DFT results

Calculations on Cu4Sc3Y in #123 with r2SCAN yield an atomic volume of 17.9 Å³/atom. Calculations on SnZr2S5Se in #156 with SevenNet-0+D3(BJ) (machine-learned potential) yield an atomic volume of 22.0 Å³/atom. Calculations on BaSrScNbO6 in Cm (-0.5% biaxial strain in the (001) plane) with r2SCAN yield an atomic volume of 13.5 Å³/atom. Calculations on KLi2Sb in R-3m with HSE06 yield an atomic volume of 27.9 Å³/atom. With PET-OMAD-S (machine-learned potential), we obtain for MoTi in #139 an atomic volume of 15.5 Å³/atom. Calculations on ZnNiCo2N in #123 with r2SCAN yield an atomic volume of 10.4 Å³/atom. Calculations on BaMgPdZn in Cm with PBEsol yield an atomic volume of 25.5 Å³/atom. With PET-MAD-S 1.6 (machine-learned potential), we obtain for Sn2AgTe3 in #71 an atomic volume of 29.6 Å³/atom. With SOGGA, we obtain for Ta2NiIrPt2Zn2 in C222 (-0.8% biaxial strain in the (001) plane) an atomic volume of 14.2 Å³/atom. With PET-OMat-S (machine-learned potential), we obtain for ordered Mg0.25Cd0.75Se0.25Te0.75 in #160 an atomic volume of 34.0 Å³/atom. Calculations on ordered Ga0.25Al0.75P0.25As0.75 in #8 with r2SCAN yield an atomic volume of 22.2 Å³/atom. Calculations on ordered Mg0.5Cd0.5O in #166 with MS2 yield an atomic volume of 11.2 Å³/atom.